{"compound": "bare Mo(110) versus methylated amorphous SiO2 (a model of SiOCH), with 2.8 Si-CH3 and 1.4 OH per nm²", "system": "initial uptake of tricarbonyl(trimethylenemethane)ruthenium after the inhibitor bis(dimethylamino)dimethylsilane (100 Pa; a full layer wherever it stays), precursor at 10 Pa", "method": "transition-state theory on r2SCAN+rVV10 (no better than guessing on published processes)", "remark": "this method missed its lab check on sticking probabilities; first steps on ideal surfaces, not a film's selectivity; one patch of a glass that a learned potential made; the slab may have a lower form; this approach missed its lab check on selectivity; uptake on Mo(110) may be too high; uptake on SiOCH may be too high", "log10 of the uptake rate ratio of Mo(110) to SiOCH at 250 °C": 18.4, "log10 of the uptake rate ratio of Mo(110) to SiOCH at 350 °C": 15.6}